Calculated properties

[r²SCAN] Sn₅As₄Se (#12): width of hyperbolic range = 0.00 eV, mean interband ε2 from 800 to 2500 nm = 15
[r²SCAN] Sr₅LaZn₆ (#65): width of hyperbolic range = 0.00 eV, mean interband ε2 from 800 to 2500 nm = 34
[r²SCAN] MgZrCu₃ (#63): width of hyperbolic range = 0.00 eV, mean interband ε2 from 800 to 2500 nm = 56
[r²SCAN] Y₂Pd₃Al (#194): width of hyperbolic range = 0.00 eV, mean interband ε2 from 800 to 2500 nm = 32
[r²SCAN] SrCuSn₄ (#11): width of hyperbolic range = 0.00 eV, mean interband ε2 from 800 to 2500 nm = 47
[r²SCAN] LaScW2C3 (Cm): width of hyperbolic range = 0.00 eV, mean interband ε2 from 800 to 2500 nm = 36
[r²SCAN] Ca₂Rh₃P₃ (#71): width of hyperbolic range = 0.00 eV, mean interband ε2 from 800 to 2500 nm = 35
[r²SCAN] Au₆Zn₈Sn (#148): width of hyperbolic range = 0.00 eV, mean interband ε2 from 800 to 2500 nm = 49
[r²SCAN] NbWMo (#156): width of hyperbolic range = 0.00 eV, mean interband ε2 from 800 to 2500 nm = 34
[r²SCAN] Sr₂ScPt₃Ge₄ (#115): width of hyperbolic range = 0.00 eV, mean interband ε2 from 800 to 2500 nm = 29
[r²SCAN] Ca₂MgCu (#63): width of hyperbolic range = 0.00 eV, mean interband ε2 from 800 to 2500 nm = 32
[r²SCAN] BaMgAg₃ (#194): width of hyperbolic range = 0.00 eV, mean interband ε2 from 800 to 2500 nm = 30